* tetragonal Al4Pt5Ir2Y in I4/mmm, tetragonal: r2SCAN net spin moment 0.00 μB per atom
* rhombohedral Ge2Sb2Te5 in R-3m, rhombohedral: vdW-DF3-opt2 net spin moment 0.00 μB per atom
* trigonal Co9MnZrLu5Si2 in P3m1, trigonal: r2SCAN net spin moment 0.52 μB per atom
* orthorhombic ScGeBO5 in P212121, orthorhombic: r2SCAN net spin moment 0.00 μB per atom
* rhombohedral Mn2TiC2 in R-3m, rhombohedral: r2SCAN net spin moment 0.88 μB per atom
* Sr3CaMn2W2O12 in P1: r2SCAN+U net spin moment 0.00 μB per atom
* PtS in P42/mmc: HSE06 net spin moment 0.00 μB per atom
* trigonal MnFeO3H in P-3m1, trigonal: r2SCAN+U+rVV10 net spin moment 0.00 μB per atom
* monoclinic RuMnSi2 in P21, monoclinic: r2SCAN (remark: the magnetic order is undecided) net spin moment 0.00 μB per atom
* orthorhombic SnMgLa2Te6 in Pmm2, orthorhombic: r2SCAN+rVV10 net spin moment 0.00 μB per atom
* hexagonal ReBaO3 in P63/mmc, hexagonal: HSE06 net spin moment 0.00 μB per atom
* tetragonal TeI2 in I41/amd, tetragonal: r2SCAN+rVV10 net spin moment 0.00 μB per atom
* orthorhombic PbO in Ibam, orthorhombic: r2SCAN+rVV10 net spin moment 0.00 μB per atom
* orthorhombic Ru2CoS6 in Pca21, orthorhombic: r2SCAN+rVV10 (remark: the magnetic order is undecided) net spin moment 0.11 μB per atom
* monoclinic NiBi2O5 in P21/c, monoclinic: r2SCAN+U+rVV10 net spin moment 0.00 μB per atom
* trigonal YGeO3 in P-31m, trigonal: r2SCAN net spin moment 0.00 μB per atom
* Y4O5 in Pbca: r2SCAN net spin moment 0.00 μB per atom
* triclinic IrCu2O4 in P-1, triclinic: r2SCAN net spin moment 0.01 μB per atom
* orthorhombic Ni2LiO4 in Imma, orthorhombic: r2SCAN+U net spin moment 0.14 μB per atom
* cubic Co2Mn3Si in Fd-3m, cubic: r2SCAN net spin moment 0.06 μB per atom
* orthorhombic GaCuBaP2 in Pnma, orthorhombic: r2SCAN net spin moment 0.00 μB per atom
* cubic Mn3CdCu2O8 in P4332, cubic: r2SCAN+rVV10 net spin moment 0.64 μB per atom
* orthorhombic Nb2ScZnN5 in Pnma, orthorhombic: r2SCAN net spin moment 0.00 μB per atom
* NiCuSi2 in P-3m1: r2SCAN net spin moment 0.00 μB per atom